When NbVO5 (Pnma) is calculated with HISS, the theoretical largest eigenvalue gap in the neighborhood of the Fermi level is 4.025 eV and the theoretical HOMO-LUMO gap is 4.025 eV.
When HfNbTi2C4 (Cm) is calculated with r2SCAN+D3(BJ)-ATM, the enthalpy of formation is -1.0 eV atom⁻¹.
We ran HISS on Pb4S3Se (Pmm2) and found that its theoretical largest eigenvalue gap in the neighborhood of the Fermi level is 1.065 eV and its theoretical HOMO-LUMO gap is 1.065 eV.
When LaRuIrP2 (I-4m2) is calculated with r2SCAN+SOC, the V/N is 18 A^3/atom.
We ran r2SCAN+rVV10 on TiSn2S6 (R-3) and found that its theoretical min. direct gap is 0.748 eV.
We ran HSE06 hybrid DFT on the (100) surface of MgBeZn2O4 (I-42m) (6.6 Å film) and found that its electron affinity χ is 5.4 eV.
We ran HSE06 hybrid DFT on a Ru_Ir center in BaIr2In9 (P6/mmm) (1 in 4) and found that its DOS near EF (about ±0.4 eV) is 0.181 states/eV per atom.
We ran r2SCAN meta-GGA on S substituting for As in SrAuAs (P63/mmc) (1 in 8) and found that its substitutional energy is 0.2 eV.
We ran DFT (PBEsol) on MgAg2Zn (Fm-3m) and found that its DOS near EF (about ±0.2 eV) is 0.257 states/eV per atom and its average vF is 13.52 10⁵ m/s.
We ran r2SCAN+SOC on Sr2Pd2Ag (100) (P4/mbm) (14.8 Å film) and found that its work function Φ is 2.3 eV.
We ran DFT (PBEsol) on Na5HCl2F2 (C2/m) and found that its electron band mass is 0.73 mₑ.
We ran r2SCAN meta-GGA on a Sc_Rh⁰ center in ScNbRuRh (F-43m) (32-atom cell) and found that its DOS near EF (about ±0.4 eV) is 0.823 states/eV per atom.
When Nb5VW4 (P4/mmm) is calculated with vdW-DF3-opt1, the theoretical bandgap energy is 0.0 eV.
We ran r2SCAN+SOC on a V_F⁰ center (next to 2 Ca) in Cs4CaF5 (I4/m) (30-atom cell, from the pure elements) (remark: doubtful: it includes the strain energy of another functional's geometry) and found that its defect formation energy is 7.1 eV.
When S substituting for As (next to 4 In) in In7GaP4As4 (Pmm2) (1 in 8) is calculated with DFT (PBEsol) (remark: doubtful), the substitutional energy is -0.4 eV.
We ran DFT (PBEsol) on HoPtSi (100) (Pnma) (3.5 Å film) and found that its surface energy is 1.5 J/m².